DFT results

PBEsol on HSE06 geometries gives phosphorus substituting for silicon paired with vanadium substituting for silicon in 4H-SiC (space group P63mc, hexagonal) (4H polytype, charge 0, spin 1, on the quasi-cubic site of Si and the quasi-cubic site of Si, about C1 symmetry, nucleus: V with 4 C at 2.01 to 2.06 Å, part of the defect and with the most spin) an integrated spin magnetization in the atom's Voronoi volume of 1.689 electrons.

ωB97M-V/SMD//B3LYP-D4 gives the Si–Si bond-breaking reaction between water and SiF3-Si(GeH3)3 (a cluster representing SiGe) under aqueous conditions (associative reaction in pure water with 3 more waters included explicitly) (remark: this method missed its lab check; in ωB97M-V/SMD it lies below a neighboring minimum, so is no barrier from that side) a Gibbs free energy of TS3 (2 H transfers) relative to the separated reactants at 25 °C of 65.1 kJ mol⁻¹.

RPBE-D3//r²SCAN+rVV10 predicts that Mo(CO)6 on the 2×1 Ge(100) surface, each dimer half OH- and half H-terminated, with the OH ends all on one side of the row (associative (non-dissociative) adsorption at 0.78 nm⁻²) (remark: not checked against measurements) has an Ead (negative values indicate attraction to the surface) of -0.51 eV.

LC-ωPBE-D3(BJ)/SMD//B3LYP-D4 gives the aqueous cleavage of the Si-N bond of SiF3-N(SiH3)2 (a cluster model of silicon nitride) by HF (no further explicit waters, etchant at 1 mol/L, associative path) (remark: this method missed its lab check; the change with temperature is unreliable; ωB97M-V's Si-N barriers are far below those from measured etch rates) a log10 k (Eyring, per bond, k in s⁻¹, 80 °C, 1 M etchant) of -2.0.

B3LYP-D4/C-PCM with 12 explicit outer waters predicts that [Cu(C6H4O2)2]³⁻ dissolved in water (roughly seesaw, singlet, ligand bound by 4 phenolic O; ligand, in any protonation state: catecholate) has a mean Cu–O bond length to the ligand's phenol group of 2.123 Å, a number of solute–outer water hydrogen bonds with the solute as donor of 0.00 and a number of hydrogen bonds donated to the solute by outer-shell water molecules of 8.

DD-r²SCAN gives osmium substituting for magnesium (Os_{Mg}) in rock-salt MgO (M_tot = 3 μ_B at q = +3, M_tot = 2 μ_B at q = +2) (remark: such values missed their lab check) an energy released on relaxing charge state +3 from the equilibrium geometry of charge state +2 to its own of 1.20 eV, a Huang–Rhys factor on the q = +3 potential energy surface, starting from the q = +2 structure of 15, an effective phonon energy ħΩ in charge state +3, along the +3/+2 configuration coordinate of 78 meV, an energy released on relaxing charge state +2 from the equilibrium geometry of charge state +3 to its own of 1.21 eV, a Huang–Rhys factor on the q = +2 potential energy surface, starting from the q = +3 structure of 15 and an effective phonon energy ħΩ in charge state +2, along the +3/+2 configuration coordinate of 75 meV.

optB88-vdW//rev-vdW-DF2 gives the reaction N2H4* → 2 NH2* on Ir(111) precovered with 1.2 (EtCp) per nm² (in-plane cell area 1.61 nm²) (remark: the same calculation in rev-vdW-DF2 missed its lab check on clean surfaces' barriers; the clean surface's cell may differ in width) a coverage-induced shift of the transition-state energy from its clean-surface value, both relative to the gas phase of 0.43 eV.

ωB97M-V//r²SCAN+rVV10 predicts that the ligand transfer O* + Htfac → O-H* + tfac* (tfac = trifluoroacetylacetonate), which hands tfac to a top Hf atom (originally bonded to 6 O) on bare monoclinic HfO2(-111) (1.31 nm² cell) (remark: not checked against measurements) has a reactant adsorption energy before reaction (negative means binding) of -1.62 eV, a reaction energy from the separated reactants to the product of -2.82 eV and a reaction energy for the most stable surface form found, from separated reactants to product of -3.19 eV.

r²SCAN+rVV10 predicts that wurtzite ZnO(0001) sandwiched between short-circuited Ti(0001) electrodes (8 cation monolayers, hcp Ti strained to match the film in-plane, single-domain) (remark: not checked against measurements; an electrode reconstructed; an interface reacted; carriers spilled into the film in r2SCAN+rVV10, so barriers and fields reflect a pinned band edge, not the interface) has an out-of-plane internal field E_int in the film (positive if parallel to the polarization) of 3.9 MV/cm.

r²SCAN on HSE06 geometries predicts that molybdenum substituting for germanium (Mo_{Ge}) in rutile GeO2 (space group P42/mnm, tetragonal) (charge +1, spin 1/2, about D2h symmetry, nucleus: O with 2 Ge at 1.89 to 1.94 Å and 1 Mo at 1.94 Å, 1.94 Å from the atom with the most spin, mean of 4 alike) has an oxygen-17 quadrupole coupling constant (QCC) of 3.53 MHz and an integrated spin magnetization in the atom's Voronoi volume of 0.023 electrons.

r²SCAN gives a boron interstitial (B_{i}) in Ru2Al3 (space group I4/mmm, tetragonal) (B at its preferred site, with 2 Al and 4 Ru in its coordination shell) a B vibrational energy ħω (lowest of three modes, frozen host lattice) of 72 meV, a second-lowest of the three local vibrational mode energies of B (host atoms fixed) of 73 meV and a highest B vibrational frequency ħω in the rigid-lattice approximation of 103 meV.

ωB97X-D3(BJ) gives gaseous ZrCl3(hfac)⁺ (doublet, cation of: trichloro(hexafluoroacetylacetonato)zirconium) a q_Hirshfeld(Zr) of 0.78 e, a least positive Hirshfeld partial charge among the chlorine atoms of -0.06 e, a most positive Hirshfeld charge on a single Cl atom of 0.07 e, a Hirshfeld charge of the hexafluoroacetylacetonato ligand of 0.14 e, a spin population (Hirshfeld) of the zirconium atom of 0.00 and a lowest Hirshfeld spin population on a single Cl atom of 0.00.

detailed balance with unit sticking on optB88-vdW//rev-vdW-DF2 predicts that Hacac adsorbed on Al-terminated Ni2Al3(10-11) (Hacac: acetylacetone (enol)) (remark: the same calculation in rev-vdW-DF2 missed its lab check on binding energies) has a base-10 logarithm of the desorption rate constant in s⁻¹ at 200 °C of -11.6, a base-10 logarithm of the desorption rate constant in s⁻¹ at 300 °C of -6.2 and a base-10 logarithm of the desorption rate constant in s⁻¹ at 400 °C of -2.4.

r²SCAN gives an O atom (bonded to 4 Ga; 3.67 Å from the defect) at interstitial H (charge -1; as a hydroxyl; nearest metals Zn at 2.3 Å, Ga at 2.3 Å, In at 2.5 Å, Ga at 2.8 Å and Ga at 3.0 Å) in amorphous In-Ga-Zn oxide (In:Ga:Zn = 1:4:1) (remark: not checked against measurements; a learned potential made the glass; metals trap two of the electrons, and in HSE06 such forms are almost never as stable as charge +1; without the cell's charged background, about 0.2 eV higher per unit of positive charge; with the core hole its sign may differ) an O 1s XPS binding energy shift (initial-state approximation) referenced to the mean of all O sites in the defect-free film of -0.03 eV and a change in the atom's initial-state O 1s binding energy on introducing the defect of 0.16 eV.

HSE gives charge-compensated Eu-doped tetragonal Hf0.5Zr0.5O2 (P42/nmc) with Eu on 12.5% of cation sites and vacancies on 3.12% of O sites (zero external stress, random alloy modelled by one Hf14Zr14Eu4O62 SQS) (remark: not checked against measurements; the tetragonal cell is distorted, and is tetragonal only on average; nearer to cubic than to tetragonal) a shortest lattice parameter of the pseudocubic cell of 5.132 Å, a median of the three pseudocubic lattice parameters of 5.148 Å and a long-axis lattice parameter of the pseudocubic cell of 5.148 Å.

HSE06 on r²SCAN geometries gives a Ga atom (bonded to 5 O at 1.88 to 1.92 Å) in amorphous Ga2O3 (a-Ga2O3) (no defects, quench #5) (remark: such values missed their lab check; a learned potential made the glass) a ⁷¹Ga quadrupole coupling C_Q (eQV_zz/h) of 14.0 MHz.

r²SCAN gives tungsten substituting for ruthenium (W_{Ru}) in RuSi (space group Pm-3m, cubic) (chemical potentials bounded by the elemental phases or spontaneous vacancy formation, competing compounds not considered) (remark: not checked against measurements; may not be converged with the cell's size) a W impurity formation energy in the Ru-rich limit, referenced to bulk W of 0.49 eV and a W impurity formation energy in the Si-rich limit, referenced to bulk W of 0.22 eV.

PBE0-D3(BJ)/SMD//B3LYP-D4 gives the cleavage of the Si–H bond in Si(SiH3)3-H (Si cluster model) by aqueous HF2⁻ (4 additional explicit waters, etchant concentration 1 mol/L, direct mechanism with no adduct formation, alternative to the lowest-energy path located) (remark: this method missed its lab check) a Δ‡G at 25 °C (greatest increase from the reactants or any preceding local minimum) of 92.2 kJ mol⁻¹.

r²SCAN ΔSCF on HSE06 geometries gives an N atom (bonded to 1 H at 1.02 Å and 2 Si at 1.75 Å; 4.6 Å from the defect's centre; 4.6 Å into the amorphous Si2N2O from the other interface) at an O vacancy (charge 0; 2.8 Å into the amorphous Si2N2O from the interface) in a stack of Si(001)–Si2N2O interface (remark: atoms' shifts narrowly missed their lab check; one small model of the interface) a N 1s core-level shift (CLS) referenced to the same atom in the defect-free cell of -0.01 eV.

r²SCAN+rVV10 gives the reaction (O)2Zr(C5H5)(NMe2)* + H2O → (O)2Zr(C5H5)(OH)* + HNMe2 (co-reactant's ligand exchange; following O-H* + ZrCp(NMe2)3 → O-Zr(C5H5)(NMe2)2* + HNMe2 and then O-H* + O-Zr(C5H5)(NMe2)2* → (O)2Zr(C5H5)(NMe2)* + HNMe2; the grafted Zr is bonded to two O of the surface) on amorphous SiO2 with 4.1 × 10¹⁴ OH groups/cm² (in-plane supercell area of 1.45 nm²) (remark: this method missed its lab check on barriers; a higher saddle may lie on the way; one patch of a glass that a learned potential made; the reference surface relaxed to a lower form) an energy barrier relative to the adsorbed reactants of 0.57 eV, a ΔETS (vs. separated reactants) of -0.12 eV, an Ea,rev (from adsorbed products) of 0.94 eV and an overall kinetic barrier (largest E_later − E_earlier over all pairs of states, counting desorption) of 0.74 eV.

r²SCAN+rVV10//rev-vdW-DF2 predicts that the reaction H2* → 2 H* on Co/Si-terminated CoSi(100) precovered with 13.7 Si per nm² (1.17 nm² cell) (remark: not checked against measurements; the slab's lower magnetic state isn't used) has an energy change of the surface reaction, each species adsorbed on its own of -1.03 eV.

HSE06 on r²SCAN geometries gives Si-site Rh at a full 60° dislocation in Si (space group Fd-3m, cubic) (Burgers vector 1/2⟨110⟩, line along ⟨110⟩, glide plane (111), core structure: glide set, with a 5/7 ring and its core atoms paired along the line, one defect per 15.4 Å of line) (remark: not checked against measurements) a lowest-formation-energy charge state in the dislocation core, EF at midgap of -1 e, an equilibrium charge state q in the bulk for EF = E_VBM + Eg/2 of 1 e, a Fermi level above the bulk VBM at which the defect at the core changes between charge states 0 and -1 of 0.53 eV, a +1/0 charge-state transition energy in the bulk crystal, away from the dislocation, referenced to the bulk valence band edge of 0.59 eV and a 0/-1 charge-state transition energy in the bulk crystal, away from the dislocation, referenced to the bulk valence band edge of 0.88 eV.

r²SCAN gives interstitial zirconium (Zr_{i}) in monoclinic ZrO2 (total spin moment of 0 μB in the 0 charge state and 1 μB in the -1 charge state, with a metastable structure in the 0 charge state) (remark: such energies were too low in their lab check) a vertical electron photoionization energy of the defect in charge state -1 of 0.69 eV.

rev-vdW-DF2 gives an ordered monolayer of the phosphonic acid C10H6F17O3P (R-PO(OH)2 → RPO3H* + H*, R = 1H,1H,2H,2H-perfluorodecyl, H* on a surface anion) on uncoated GaN(10-10) substrate (Γ = 2.03 molecules nm⁻², 1/cell) (remark: this kind of calculation missed its lab check; such changes were mostly too negative; protons moved, so the layer isn't quite the equation's product) a work function change upon coating (vacuum level shift, no band bending) of 0.59 eV.

r²SCAN+rVV10 gives a hexagonal wurtzite ZnO(0001) slab between the N-terminated (111) surfaces of two HfN electrodes shorted together (8 cation planes thick, rock-salt HfN strained to fit the film, abrupt single-domain model, at the interface that the polarization points toward) (remark: not checked against measurements; an electrode reconstructed) an interface distance d from the film's terminal cations to the electrode's first atomic layer of 2.01 Å, a vertical buckling in the electrode's terminating layer at the interface of 0.00 Å, an areal Bader charge density of the nearer half of the electrode of -2.72 e/nm², a Bader atomic charge averaged over the film's outermost O atoms of -1.26 e and a Δz_max of the film's O beyond its outermost cations of -0.66 Å.

harmonic transition-state theory on r²SCAN+rVV10//rev-vdW-DF2 gives the loss of the acetylacetonate ligand from Al(CH3CH(CH2)CH3)(acac)* to give Al(CH3CH(CH2)CH3)* and acac* on Al/Ru-terminated RuAl(110) (acac: acetylacetonate) (remark: the same calculation in rev-vdW-DF2 missed its lab check on barriers; DFT didn't follow the whole path; the slab's lower magnetic state isn't used) a base-10 logarithm of the forward reaction rate constant in s⁻¹ at 200 °C of 3.0, a base-10 logarithm of the forward reaction rate constant in s⁻¹ at 300 °C of 5.0, a base-10 logarithm of the forward reaction rate constant in s⁻¹ at 400 °C of 6.4 and a log10 of the reverse rate constant in s⁻¹ at 300 °C, per site at unit coverages of 10.4.

PBEsol on r²SCAN geometries predicts that Re migration by the vacancy mechanism in RhAl (space group Pm-3m) (on Al's site, paired with a vacancy of Al, rich limits set by the pure elements or spontaneous vacancies, ignoring other compounds) (remark: the same calculation in r2SCAN missed its lab check; diffusion in real samples may be far faster) has an activation energy of diffusion with equilibrium vacancies, Rh-rich of 3.39 eV and an activation energy of diffusion with equilibrium vacancies, Al-rich of 5.33 eV.

HSE06 ΔSCF on r²SCAN+rVV10 geometries predicts that an N atom (bonded to 2 C and Hf, and to Al of the surface; one of 2 alike) of intact adsorbed Hf(NMe2)4 on F-covered AlN(0001) (3 F per 4 topmost Al) (θ = 1.00 nm⁻²) (remark: not checked against measurements; the slab has an unscreened polarization field; partly dissociated, with a bond stretched by over 18%; a bond of the surface opens) has a N 1s binding energy minus that of N bonded to 2 C and one Hf in Hf(NMe2)4 gas of 1.72 eV.

PBEsol ΔSCF on r²SCAN geometries predicts that the chlorine-molybdenum pair (Cl_{Se}–Mo_{W}) in 2H-WSe2 (2H polytype, at the measured lattice, charge +1, atom: Se with 2 W at 2.52 Å, 1 Mo at 2.53 Å and 1 Cl at 3.24 Å, 2.5 Å from the defect) (remark: such values missed their lab check, which had only other elements) has a Se 3d core-level shift relative to the perfect crystal of 0.39 eV.

rev-vdW-DF2 predicts that outward diffusion of Cl at the Si/Ti-terminated Ti5Si3(0001) surface (2.1 Cl atoms/nm², from its most stable site 2.15 to 4.3 Å deep to that up to 2.15 Å deep) (remark: not checked against measurements) has an effective barrier for the overall process, ZPE not included of 3.25 eV, a ΔE_ZPE (transition state minus initial state) of -0.01 eV and an attempt frequency ν0 (T = 300 °C) of 4.6e+12 s⁻¹.

r²SCAN on r²SCAN+rVV10 geometries gives an m-HfO2 (-111) slab in vacuum (P21/c, 6 cation layers) (2×1, no adsorbates, 2 La_Hf + 1 V_O / 87 Å², dopants mid-film) (remark: not checked against measurements) an E_sol (from h-La2O3, releasing m-HfO2) of 1.249 eV per La and a vacuum-level step change abs(ΔE_vac(doped) − ΔE_vac(undoped)) of 0.41 eV.

r²SCAN+rVV10 gives PH3 on an initially clean (100) surface of TaC (associative (non-dissociative) adsorption at 0.78 nm⁻²) a q_ads (Bader, net) of 0.02 e and an adsorption-induced work function change of -0.41 eV.